Computed values

Formula  Space group  Theory  Remark  Energy of mixing ΔE_mix (reference states: WAlS4 and WAlSe4, both in space group Cmmm) [meV atom⁻¹]
Al1 S3 Se1 W1  Amm2  DFT (PBEsol)  doubtful: the cell and its end members may not have kept one structure  9.034